DFT results

BaSrPdAg (space group F-43m) by DFT (r2SCAN) -> near-Fermi-level density of states (DOS, window half-width ≈ 0.2 eV) 0.560 states/eV per atom, avg. Fermi velocity v$_{F}$ 5.431 10⁵ m/s, directionally averaged bare plasma frequency 4.139 eV, (ρλ)_avg over directions 17.68 10⁻¹⁶ Ω m²
AgBaSi$_{3}$ (space group No. 107) by DFT (LDA) -> V/N 19.8 Å³/atom
HgCa$_{2}$Si (space group No. 225) by DFT (PBEsol) -> E$_{f}$ -0.53 eV per atom
SrCu2 (space group P6/mmm) by DFT (PBEsol) -> density 5.594 g/cc, mean NN distance 2.688 Å, a-axis length 4.216 Å, Cu-site bond length averaged over the 3 nearest neighbours 2.434 Å
Zn$_{6}$CuMn (space group No. 123), +1% equibiaxial strain in (001) by hybrid DFT (HSE06) -> calculated band-gap energy 0.00 eV
PbRhZrLi (space group No. 216) by BEEF-vdW -> calculated band-gap energy 1.12 eV
MgZnSe2 (space group R3m), +3% biaxial strain in the (0001) plane, other dimensions held by optPBE-vdW -> calculated band-gap energy 1.22 eV
CuPt$_{2}$Y (space group No. 123) by HISS -> calculated band-gap energy 0.00 eV
LuInS2 (space group R3m), on the lattice of LuInSe2 by hybrid DFT (HSE06) -> calculated band-gap energy 1.80 eV
Sn$_{2}$CaK$_{2}$S$_{4}$ (space group No. 12), +3.6% equibiaxial strain in (100) by DFT (PBEsol) -> energy relative to the unstrained structure 6.802 meV/atom, mean in-plane stress σ$_{∥}$ (positive = tensile) 0.950 GPa
NbNiGe (space group P63mc), on the lattice of ZrNiGe by DFT (r2SCAN) -> ρλ product along [001] 9.595 10⁻¹⁶ Ω m²
Zn$_{2}$InMg (space group No. 65) by DFT (PBEsol) -> V/N 18.6 Å³/atom